When the (101̄0) surface of wurtzite BP [P6₃mc, no. 186] (11.0 Å thick) is calculated with HSE06+D3(BJ), the EA is 4.16 eV.
We ran PBE0@PBE on a two-dimensional structure of In₆Se₅S [Cm, no. 8] (2 monolayers) (remark: doubtful) and found that its EA is 4.16 eV.
We ran LDA on the (110) surface of cubic AlSb (4.4 Å thick) and found that its EA is 3.91 eV. In experiments on it, the electron affinity is 3.65 eV (single crystal, (110) face, photoelectric threshold minus gap).
When the (100) surface of HInO₂ [Pmn2₁, no. 31] (8.2 Å thick) is calculated with HSE06@PBE, the EA is 4.42 eV.
We ran r²SCAN on the (001) surface of monoclinic ZrO₂ (10.6 Å thick) (remark: doubtful: the cells may differ in a second way, such as a distortion that only some of them made, so their differences needn't come from the stated change) and found that its EA is 3.12 eV. Measurements on ZrO2 (phase not stated) find an electron affinity of 2.5 eV.
When Bi substituting for S (site 4 of 5) in a sheet of W2MoS5Se (1 in 15) is calculated with WC (remark: doubtful), the EA is 5.66 eV.
When the (010) surface of SnSiO4 [Cmmm] (13.0 Å film) is calculated with PBEsol, the EA is 5.98 eV.
We ran PBE+D3(BJ) on the (112̄0) surface of SiPb [P6₃mc, no. 186] (8.8 Å thick) and found that its EA is 4.15 eV.
We ran PBE on the (010) surface of Ta₂O₅ [Cmmm, no. 65] (13.1 Å thick) and found that its EA is 4.61 eV. Experiment gives Ta2O5 (phase not stated) an electron affinity of 3.3 eV.
When a two-dimensional structure of WSeS [C2/m, no. 12] (2 monolayers) is calculated with PBE, the EA is 3.72 eV.
When the (100) surface of α-cristobalite SiO₂ [P4₃2₁2, no. 96] (10.1 Å thick) is calculated with HSE06@PBE, the EA is 3.96 eV. Measurements on SiO2 (amorphous) find an electron affinity of 0.9 eV (300 K, approximate).
When a sheet of Zr3Se2S4 [P-1] (2 layers) is calculated with r2SCAN+rVV10, the EA is 5.29 eV.